Computed values

[r2SCAN] sodium peroxide (space group P63/mmc, hexagonal), N_O, 1 in every 16 substituted: length of lattice vector a = 3.695 Å, unit cell dimension c = 8.354 Å, average nearest-neighbor distance at the doped site = 1.420 Å, relative change in mean atomic volume = 1.232 %
[HSEsol] SnGeSeTe(11-20) surface (space group R3m, rhombohedral), slab thickness = 8.4 Å: valence band maximum below the vacuum level = 5.16 eV